fluorine-terminated bixbyite-type In2O3(111) with a F surface density of 3.4 nm⁻², reaction In* + 3 F* + 2 NH3(g) → In vacancy + InF3(NH3)2(g) at a top In atom (originally bonded to 3 O and 3 F), 1.78 nm² cell by ωB97M-V//r2SCAN+rVV10 (remark: not checked against measurements) => overall ΔE per removed atom 4.02 eV
transition state of the gas-phase ligand exchange Pt(CH3)2(cod) + AlH3 → PtH(CH3)(cod) + AlH2(CH3), singlet path, step 1 of 2; cod: 1,5-cyclooctadiene by ωB97X-D3(BJ) => magnitude of the imaginary wavenumber 126 1/cm, r(Pt–Al) for the extra bond linking the two reactants 2.66 Å, bond order (Mayer) of the additional Pt···Al bonding interaction between the reactants 0.35, Hirshfeld charge of the first reactant fragment 0.29 e
aq. reaction forming Hf(NH2)4 plus Hf(NH2)3(OOH) from H2O2 plus Hf(NH2)3(NHHf(NH2)3), undissociated molecules at 1 mol/L in pure water, no explicit solvent by PBE0-D3(BJ)/SMD//B3LYP-D4 (remark: checked against only a few measurements) => free energy of reaction ΔG_r (T = 25 °C) -57.7 kJ mol⁻¹
gas-phase dissociation Al(vinyl)Cl → Al(vinyl) + Cl by r2SCAN-D4//ωB97X-D3(BJ) (remark: not checked against measurements) => BDE(0 K) 3.90 eV
the transition state for diffusion of N into the Si-terminated tetragonal MoSi2(112) surface, the most weakly bound atom of an adsorbed layer of 4.8 N atoms/nm² (4 per cell), with the others left on the surface, between its most stable site up to 2.15 Å deep and that 2.15 to 4.3 Å deep by rev-vdW-DF2 => vertical offset of N above the highest atoms of the clean substrate -2.89 Å, minimum N–Si interatomic distance 1.80 Å, minimum N–Mo interatomic distance 2.00 Å, distance from N to its nearest N neighbor in the adlayer 4.30 Å, N Bader charge -2.05 e
the gas-phase dissociation Si(nPr)(OMe)⁺ → Si(nPr)⁺ + OCH3 by ωB97M-V//ωB97X-D3(BJ) (remark: not checked against measurements) => dissociation energy at 0 K 3.50 eV
gaseous HfCl2(NH2)2, name: diamidodichlorohafnium by binary-encounter-Bethe (BEB) theory on Hartree-Fock orbitals with an ωB97M-V threshold (remark: not checked against measurements; Hartree-Fock's electronic state may differ from DFT's) => total electron-impact ionization cross section at 70 eV 14.9 Å², total electron-impact ionization cross section at 100 eV 14.5 Å², total electron-impact ionization cross section at 200 eV 11.5 Å², total electron-impact ionization cross section at 500 eV 6.75 Å², total electron-impact ionization cross section at 1000 eV 4.09 Å²
layered hexagonal AlN doped with 50 cat% Sc, held flat, stress-free, one quasi-random Al24Sc24N48 cell by r2SCAN+rVV10 => effective number of nearest neighbors of Al 4.5, average bond length of Al 1.988 Å, effective number of nearest neighbors of Sc 4.8, average bond length of Sc 2.126 Å, effective number of nearest neighbors of N 4.6, average bond length of N 2.049 Å
monoclinic HfO2, iron at an interstitial site (Fe_i), charge +3, 3 unpaired electrons by r2SCAN => iron–oxygen separation for the 5th to 6th closest neighbouring oxygen atoms 2.58 Å, Fe–O stretching force constant for the 5th to 6th nearest O atoms -1.1 eV/Å²
perovskite LaAlO3, (111) film at -2% biaxial strain, space group C2/m, pseudocubic axes a ≤ b ≤ c by PBEsol on r2SCAN+rVV10 geometries (remark: not checked against measurements; its symmetry isn't settled) => average BEC of La along a 4.41 e, bb component of the Born effective charge tensor averaged over La sites 4.49 e, avg. La Born effective charge (BEC, cc component) 4.49 e, average BEC of Al along a 2.90 e, bb component of the Born effective charge tensor averaged over Al sites 2.89 e, avg. Al Born effective charge (BEC, cc component) 2.89 e
HF* on the Ni-terminated δ-Ni2Si(100) surface (axes b < a < c) by optB88-vdW//rev-vdW-DF2 (remark: the same calculation in rev-vdW-DF2 missed its lab check on binding energies) => free energy of adsorption with harmonic vibrational contributions at 200 °C and 10 Pa 0.67 eV, free energy of adsorption with harmonic vibrational contributions at 300 °C and 10 Pa 0.87 eV, free energy of adsorption with harmonic vibrational contributions at 400 °C and 10 Pa 1.06 eV
HCl adsorbed on bare Mo(110), coverage 0.89 per nm², intact by r2SCAN+rVV10 (remark: at best metastable, as a reacted form is lower in r2SCAN+rVV10) => net atoms-in-molecules (Bader) charge on the adsorbate -0.02 e, change in surface work function due to the adsorbate -0.42 eV